{"formula": "GaAs", "case": "substitutional Cr impurity at the Ga site, charge 0, spin 3/2, about C3v symmetry, nucleus: As with 3 Ga at 2.44 to 2.47 Å and 1 Cr at 2.46 Å, 2.46 Å from the atom with the most spin, mean of 3 alike", "xc": "DD-PBE0 on HSE06 geometries", "CQ(⁷⁵As) [MHz]": -46.4, "spin density integrated over the atom's Voronoi cell [electrons]": -0.106}